Formula  Space group  Method  Result
Rb3K3PbI8  R-3m  r²SCAN+rVV10  electrons per atom (filled shells, Pb 6p) 1.6; electrons per atom (filled shells, I 5p) 5.6; band centre from the valence band top (filled shells, I 5p) -0.91 eV
IrPt2Sb6  P-31m  r2SCAN  field gradient Vzz (Sb) 16.0 ×10²¹ V/m²; field gradient's asymmetry (Sb) 0.39; quadrupole coupling size (Sb) 210 MHz; highest NQR line (Sb) 61.2 MHz
Ta5Mn4Rh  P4/mmm  r2SCAN  electrons per atom (filled shells, Ta 5d) 4.0; band centre from the Fermi level (filled shells, Ta 5d) -3.08 eV; electrons per atom (filled shells, Mn 3d) 6.0; band centre from the Fermi level (filled shells, Mn 3d) -2.14 eV; electrons per atom (filled shells, Rh 4d) 8.2; band centre from the Fermi level (filled shells, Rh 4d) -3.72 eV
SrNi3  Cmcm  r2SCAN  volume 18.0 Å³/atom
Nd2Ta2O7Cl2  C2/m  r2SCAN  elastic constant (C11) 191 GPa; elastic constant (C12) 68.1 GPa; elastic constant (C13) 113 GPa; elastic constant (C22) 337 GPa; elastic constant (C23) 94.1 GPa; elastic constant (C33) 246 GPa
CaRuSn4  I4/mcm  r2SCAN  formation energy -0.30 eV/atom
Na2MgZrSe4  P2/m  r2SCAN  distance to the next valence band 0.00 eV
RbNaPa2S5  I4/mcm  r²SCAN+rVV10  band centre from the Fermi level (filled shells, S 3p) -3.82 eV
Ta6O  C2/m  r2SCAN  mean interband ε2 from 800 to 2500 nm 39
RbAgCoBr4  P2_1/m  r²SCAN+U+rVV10  energy above hull 28 meV/atom; density 4.53 g/cm³
CaPtGe2  Cmcm  r2SCAN  mean Bader charge (Ca) 1.41 e; mean Bader charge (Pt) -1.27 e; mean Bader charge (Ge) -0.07 e
Cs2CeTa2O7  C2/m  r²SCAN+U  sizes of spin moments (with spin-orbit coupling, Ce) 1.10 μB; net spin moment (with spin-orbit coupling) 1.21 μB per formula unit
ZnAl2Se2S2  Pm  r2SCAN  mean electron effective mass 0.24 m_e
Ba6Nb5S17  P1  r²SCAN+rVV10  formation energy -1.75 eV/atom
Mn5SiP2  Immm  r2SCAN  states at the Fermi level per eV per atom of its element (Mn 3d) 0.62; states at the Fermi level per eV per atom of its element (Si 3p) 0.26; states at the Fermi level per eV per atom of its element (P 3p) 0.16
UNi2Sn  Fm-3m  r2SCAN  electrons per atom (filled shells, Sn 5s) 1.2; band centre from the Fermi level (filled shells, Sn 5s) -8.05 eV; electrons per atom (filled shells, Sn 5p) 2.7; band centre from the Fermi level (filled shells, Sn 5p) -3.22 eV